Calculated properties

formula, symmetry, system, functional, remark, result
vacuum-separated ZrO2 (011) slab containing 8 cation planes and constructed from the non-centrosymmetric orthorhombic structure (space group Pca2_1), -, "polar axis c, with 3 × (O replaced by NH) on each face per 38 Å² cell", r2SCAN+rVV10, not checked against measurements; it may have no barrier to the lower form; sensitive to the arrangement of H; only metastable; the k-mesh can miss a band edge, depth of the bulk conduction band minimum below the vacuum level of the positive polar face 0.65 eV; electron affinity from the bulk CBM at the negative polar surface 1.68 eV
w-ZnO:Cd with Cd at 25% of cation sites, -, "(0001) film at +2% biaxial strain, one quasi-random Zn36Cd12O48 cell", HSE06 on r2SCAN+rVV10 geometries, this method missed its lab check, calculated energy band gap (counting any defect levels) 2.03 eV
V2AlC, P63/mmc, "interstitial H diffusion, no tunneling, in the fastest direction, within the (001) plane, under 1 bar of H2, as if the solution stayed dilute and no compound formed", RPBE + harmonic transition-state theory on rescaled r2SCAN geometries and vibrations, not checked against measurements, log10 permeability in atoms/(m·s) at 100 °C 7.6; log10 permeability in atoms/(m·s) at 400 °C 12.6; log10 permeability in atoms/(m·s) at 800 °C 15.0
"Ir(111)-mediated conversion of Ir(cyclo[C(CH2)CHCHCHCH])(1,3-CHD)* to Ir(1,3-CHD)* and cyclo[C(CH2)CHCHCHCH]*", -, "chd: 1,3-cyclohexadiene", r2SCAN+rVV10//rev-vdW-DF2, this method puts whole depositions too far uphill, ΔE of reaction with adsorbates at infinite separation -0.70 eV